{"formula": "pristine (100) facet of Cu", "case": "ordered monolayer of the phosphonic acid C18H39O3P (R-PO(OH)2 → RPO3* + H2, R = octadecyl), molecular coverage 4.51 nm⁻², 2 per periodic cell", "xc": "optB88-vdW on rev-vdW-DF2 geometries", "remark": "not checked against measurements; noisy by about 0.05 eV", "bare-substrate work function [eV]": 4.83}
{"formula": "pristine (111) facet of Au", "case": "ordered monolayer of the phosphonic acid C12H27O3P (R-PO(OH)2 → RPO3* + H2, R = dodecyl), molecular coverage 4.58 nm⁻², 1 per periodic cell", "xc": "optB88-vdW on rev-vdW-DF2 geometries", "remark": "not checked against measurements; noisy by about 0.05 eV; without the herringbone reconstruction", "bare-substrate work function [eV]": 5.46}
{"formula": "bare Mo(110)", "case": "ordered monolayer of the carboxylic acid C13H10O2 (R-COOH → RCOO* + ½ H2, R = biphenyl-4-yl), 3.58 molecules per nm², 1 per cell", "xc": "rev-vdW-DF2", "remark": "not checked against measurements", "bare-substrate work function [eV]": 4.86}